Crystal & Method & Remark & ΔE_rxn (electronic) [eV] & ΔG at 200 °C with each gas at 1 bar [eV] & ΔG at 300 °C with each gas at 1 bar [eV] & ΔG at 400 °C with each gas at 1 bar [eV] \\
\hline
the reaction TiBr4(g) + 4 SiH3N(CH3)2(g) → TiSi2(s) + 4 CH3NCH2(g) + 2 SiBr2(g) + 8 H2(g) & rev-vdW-DF2 & this method missed its lab check, putting depositions too far uphill & 8.31 & 1.83 & 0.70 & -0.45 \\